{"formula": "HfMnP", "sg": "P4/nmm", "xc": "PET-OMat-S (machine-learned potential)", "cell volume per atom [Å³ per atom]": 14.4}
{"formula": "Al2AsSb", "sg": "P-4m2", "xc": "rSCAN", "cell volume per atom [Å³ per atom]": 26.1}